Calculations on In4GaAlN3As3 (space group Cm) with HSE06 (remark: doubtful: it includes the strain energy of another functional's geometry) yield a ΔE$_{mix}$ vs. P31m Ga$_5$AlN$_3$As$_3$ and P31m In$_5$AlN$_3$As$_3$ of -42.78 meV per atom.
Calculations on In$_3$Ga$_2$AlN$_3$As$_3$ (space group Cm, No. 8) with BLYP (remark: doubtful: it includes the strain energy of another functional's geometry) yield a ΔE$_{mix}$ vs. P31m Ga$_5$AlN$_3$As$_3$ and P31m In$_5$AlN$_3$As$_3$ of -75.63 meV per atom.